Computed values

an isolated pair of neutral Li and Au atoms (lowest electronic state found, relative to the separate atoms) was studied in scalar-relativistic MP2 (remark: not checked against measurements), where its interatomic potential at 0.4 Å equals 743.6 eV, its interatomic potential at 0.45 Å equals 532.9 eV, its interatomic potential at 0.5 Å equals 389.8 eV, its interatomic potential at 0.6 Å equals 220.5 eV, its interatomic potential at 0.7 Å equals 131.8 eV and its interatomic potential at 0.8 Å equals 81.13 eV.
Within scalar-relativistic LDA, a neutral Si atom interacting with a neutral Ga atom in vacuum (lowest potential curve found, separated-atom asymptote set to zero) (remark: not checked against measurements) is found to have an interatomic potential at 1.8 Å of -0.622 eV, an interatomic potential at 2 Å of -2.201 eV and an interatomic potential at 2.2 Å of -2.929 eV.